Q: What does optB88-vdW//rev-vdW-DF2 give for the reaction Mo(CH2CHCH2)Cp(CO)2* → Mo(cyclo[CCHCHCHCH])(CH2CHCH2)(CO)2* + H* on Mo(321) precovered with 1.8 (Cp) per nm² (A = 1.67 nm²) (remark: the same calculation in rev-vdW-DF2 missed its lab check on clean surfaces' barriers; an adsorbate's ring lies on the surface, and has nearly left its metal; it may split as it lands)?
A: The activation barrier from the adsorbed reactant is 1.07 eV.

Q: What does r2SCAN+rVV10//rev-vdW-DF2 give for the reaction Co(Me-amd)2* → Co(Me-amd)* + Me-amd* on Si-terminated CoSi2(111) precovered with 8.1 Cl per nm² (1.49 nm² cell, Me-amd: N,N'-dimethylacetamidinate) (remark: the same calculation in rev-vdW-DF2 missed its lab check on clean surfaces' barriers; the surface itself rearranges; includes a transfer of charge that depends on the cell, and is probably overstated; the layer rearranges into a higher form than its reference, and a lower one may exist; only an estimate, as no saddle converged; may be bound too weakly, as this method favours another spin)?
A: The activation barrier from the adsorbed reactant is 3.09 eV.